DFT results

Pt5Ge2 (space group C2/c); DFT (PBEsol) (remark: without LO-TO splitting); top optical phonon 261 cm-1
K2CuNbSe4 (space group Fddd); HISS; computed smallest direct gap 2.981 eV
TiVSi4 (space group C2/m), (001) surface, 7.1 Å film; hybrid DFT (HSE06); computed band gap 0.00 eV
Ta5Te2 (space group I4/mmm), 2D form, 1L nanosheet; r²SCAN+D3(BJ)-ATM; density of states within about 0.2 eV of the Fermi level 0.599 states/eV per atom
In7GaPAs7 (space group P1), neutral In vacancy (site 2 of 7), 32-atom cell, from the pure elements; hybrid DFT (HSE06) (remark: doubtful: it includes the strain energy of another functional's geometry); defect formation energy 4.20 eV
A15 niobium stannide (space group Pm-3n), Ni_{Sn} defect, site fraction 1/8; r²SCAN+rVV10; density of states within about 0.4 eV of the Fermi level 1.095 states/eV per atom
Mg3Zr2Ga3 (space group Pmmm), Cd_{Mg} defect (site 1 of 3), site fraction 1/12; AM05; density of states within about 0.4 eV of the Fermi level 0.354 states/eV per atom
Ni4Zn3Ge (space group I4/mmm), (100) surface plane, film thickness 3.8 Å; DFT (PBEsol); surface energy 1.64 J/m2
Yb2CdS4 (space group I4_1/amd); SCAN+rVV10; density of states within about 0.4 eV of the Fermi level 0.000 states/eV per atom
Rb2KCu3AsP (space group R3m); DFT (PBEsol); energy of formation -0.25 eV/atom
GaAlSb2 (space group P-4m2), Ge_{Ga} defect (site 1 of 2), site fraction 1/6; hybrid DFT (HSE06); computed widest gap near the Fermi level 0.582 eV; computed gap between filled and empty levels 0.000 eV
Ti3Ag3S8 (space group R-3m), Nb_{Ti} defect, site fraction 1/6; DFT (PBEsol); density of states within about 0.4 eV of the Fermi level 0.388 states/eV per atom
Cs2Sr2AsSb (space group P4mm), neutral Cs-on-Sr antisite, 24-atom cell; DFT (LDA) (remark: doubtful); net spin moment of the cell 0.218 μB; largest spin moment on one atom 0.075 μB
Sr2Pd6BSi (space group C2/m), neutral Sr vacancy, 30-atom cell, from the pure elements; DFT (PBEsol); defect formation energy 3.65 eV
ScFe2SnO6 (space group R3), Sb_{Sn} defect, site fraction 1/4; r²SCAN+rVV10 (remark: doubtful: it includes the strain energy of another functional's geometry); substitution energy 1.39 eV
RbLiCl2 (space group P4/nmm), (100) surface plane, film thickness 9.4 Å; HSE12s; ionization energy 7.55 eV
NiZn13 (space group C2/m), (110) surface, 12.0 Å film; hybrid DFT (HSE06); density of states within about 0.2 eV of the Fermi level 0.213 states/eV per atom
Ti3TaC2N2 (space group R-3m), (11-20) surface plane, film thickness 6.1 Å; SevenNet-l3i5 (machine-learned potential); surface energy 2.67 J/m2
CaZrGeO5 (space group P-1), Ti substituting for Zr (site 2 of 2), 1 in 4; r²SCANh; computed widest gap near the Fermi level 4.763 eV; computed gap between filled and empty levels 4.763 eV
Sn4SiGe5 (space group Cm); MS1; density of states within about 0.4 eV of the Fermi level 0.065 states/eV per atom
SrAuAg2 (space group R3m), (11-20) surface plane, film thickness 9.3 Å; MS0 (remark: doubtful: it includes the strain energy of another functional's geometry); surface energy 0.77 J/m2
Cd2Zn6S5Se3 (space group P3m1), neutral Zn_{i} defect, 48-atom cell, chemical potentials of the pure elements; r²SCAN+rVV10 (remark: doubtful: the cells may differ in a second way, such as a distortion that only some of them made, so their differences needn't come from the stated change); defect formation energy 2.72 eV
MgSc2Hf (space group P4/mmm), (110) surface plane, film thickness 4.5 Å; WC (remark: doubtful: it includes the strain energy of another functional's geometry); surface energy 1.34 J/m2
face-centered cubic elemental silver, Ru_{Ag} defect, site fraction 1/27; BLYP (remark: doubtful: it includes the strain energy of another functional's geometry); substitution energy 1.75 eV
zirconium(IV) sulfide (ZrS2) (space group Cmc2_1); vdW-DF-cx; computed band gap 0.92 eV; vs observed: ZrS2 (C6, P-3m1): band gap = 1.68 eV (indirect)
InRhO3 perovskite; MACE-MPA-0+D3(BJ) (machine-learned potential); volume 11.3 Å³/atom
KAgRuCl6 (space group P312), neutral K interstitial, 27-atom cell; hybrid DFT (HSE06); computed gap between filled and empty levels 0.184 eV; net spin moment of the cell 5 μB; largest spin moment on one atom 1.251 μB
Sc3SeS2 (space group Immm), (100) surface plane, film thickness 3.7 Å; DFT (PBEsol); density of states within about 0.2 eV of the Fermi level 0.719 states/eV per atom
CsKS (space group P4/nmm), (100) surface plane, film thickness 12.6 Å; hybrid DFT (HSE06); ionization energy 3.47 eV
Co2Pt, thin film exposing the (001) face, roughly 11 Å in thickness, outermost Co sites occupied by Ni; PBEsol+DMFT; computed band gap 0.00 eV
Sc3Cu2 (space group P4/mmm), (110) surface, 9.1 Å film; r²SCAN+D3(BJ)-ATM; work function 3.40 eV
Pd3Sb2S2 (space group I2_13), neutral Pd_{Sb} defect, 28-atom cell, chemical potentials of the pure elements; hybrid DFT (HSE06) (remark: doubtful: it includes the strain energy of another functional's geometry); defect formation energy 0.42 eV